Calculated properties

kesterite Cu2ZnSnSe4 (I-4), Zr substituting for Cu (site 2 of 2), 1 in 10 by HSE06 (remark: doubtful) -> substitution energy 0.46 eV
HgZn₃S₄ (No. 215), In_Hg, sublattice concentration 1/4 by HSE06 (remark: doubtful: it includes the strain energy of another functional's geometry) -> substitution energy 0.51 eV
MgPt₆Pd (No. 225), Al_Mg, sublattice concentration 1/4 by r2SCAN+SOC -> substitution energy -0.13 eV
Cr₂GaC MAX phase, Zr_Ga, sublattice concentration 1/8 by PBEsol -> substitution energy -0.10 eV
monoclinic fergusonite LuNbO₄, Sc_Lu, sublattice concentration 1/4 by MACE-MPA-0 (machine-learned potential) -> substitution energy 1.03 eV
SrMg₆Zn₄ (No. 187), Al_Mg (12-fold site), sublattice concentration 1/18 by PBEsol -> substitution energy -0.02 eV
Ba₂SrIn (No. 1), Ca_Ba (11-fold site), sublattice concentration 1/16 by PBEsol -> substitution energy 0.03 eV
K₂H₂FeOF₅ (No. 15), Ca_K, sublattice concentration 1/8 by r2SCAN+rVV10 -> substitution energy -2.61 eV
Mg₃V₂O₈ (No. 166), Sn_V, sublattice concentration 1/4 by r2SCAN -> substitution energy 6.22 eV
ZrCo5 (F-43m), Au substituting for Co (16-fold site), 1 in 20 by r2SCAN -> substitution energy -0.46 eV
TiAl3-type Pd₃In (No. 139), substitutional vanadium on the indium site, sublattice concentration 1/8 by HSE06 (remark: doubtful: it includes the strain energy of another functional's geometry) -> substitution energy 0.90 eV
CaSiN2 (Pna21), As substituting for N (site 2 of 2), 1 in 16 by r2SCAN -> substitution energy 3.12 eV
InAsS₄ (No. 82), Ru_As, sublattice concentration 1/5 by HSE06 (remark: doubtful: it includes the strain energy of another functional's geometry) -> substitution energy 0.72 eV
Y₅Co₂Pt (No. 69), Fe_Co, sublattice concentration 1/8 by BLYP (remark: doubtful: it includes the strain energy of another functional's geometry) -> substitution energy 0.59 eV
Sc₄RhPdGa₂ (No. 166), W_Sc (next to 4 Ga, 3 Pd and 1 Rh), sublattice concentration 1/16 by PET-OMAD-S (machine-learned potential) -> substitution energy 2.68 eV
Ta₂Ti₆Si₅Ge₃ (No. 6), Zr_Ta (next to 3 Ge, 5 Si, 2 Ta and 2 Ti), sublattice concentration 1/4 by HSE06 (remark: doubtful: it includes the strain energy of another functional's geometry) -> substitution energy -0.63 eV
chalcopyrite ZnGeAs2 (I-42d), Ga substituting for Ge, 1 in 10 by PET-MAD-S 1.6 (machine-learned potential) -> substitution energy -0.52 eV
Sr₂CuZn₇ (No. 21), Li_Zn (site 4 of 5), sublattice concentration 1/21 by r2SCAN -> substitution energy 0.49 eV
Ta4V3Rh (P4/mmm), W substituting for Ta, 1 in 16 by HSE06 (remark: doubtful: it includes the strain energy of another functional's geometry) -> substitution energy 0.13 eV
Sn3Ge7Si2 (Cm), Al substituting for Ge (site 3 of 7), 1 in 21 by PBEsol -> substitution energy 0.25 eV
BaAuZn2Si (I4mm), Al substituting for Zn, 1 in 10 by r2SCAN -> substitution energy -0.22 eV
K₂NaInAs₂ (No. 15), P_As, sublattice concentration 1/8 by r2SCAN -> substitution energy 0.24 eV
Sc₂Ni₄GaGe₃ (No. 115), Zn_Ge (4-fold site), sublattice concentration 1/12 by LDA (remark: doubtful: it includes the strain energy of another functional's geometry) -> substitution energy 0.75 eV
Ba₃SrNb₂O₉ (No. 164), Sc_Ba (12-fold site), sublattice concentration 1/9 by r2SCAN (remark: doubtful: the cell's symmetry or starting geometry may have kept it from a lower structure) -> substitution energy 2.56 eV